We ran r2SCAN, with a core hole on the potassium nickel phosphide K2NiP (P-6m2, hexagonal) (element: Ni) and found that its average Ni 2p3/2 binding energy (core-hole method) is 852.33 eV and its span of 2p3/2 XPS binding energies over all nickel sites is 0.00 eV. When the calcium nickel nitride Ca3NiN (Cmcm, orthorhombic) (element: Ni) is calculated with r2SCAN, with a core hole, the average Ni 2p3/2 binding energy (core-hole method) is 851.74 eV and the span of 2p3/2 XPS binding energies over all nickel sites is 0.00 eV. We ran r2SCAN, with a core hole on La2Ni4GeP3 (P4mm, tetragonal) and found that its average Ni 2p3/2 binding energy (core-hole method) is 852.58 eV and its span of 2p3/2 XPS binding energies over all nickel sites is 0.04 eV. When Ni3GeTe2 (P63/mmc, hexagonal) (element: Ni) is calculated with r2SCAN, with a core hole, the average Ni 2p3/2 binding energy (core-hole method) is 852.59 eV and the span of 2p3/2 XPS binding energies over all nickel sites is 0.64 eV.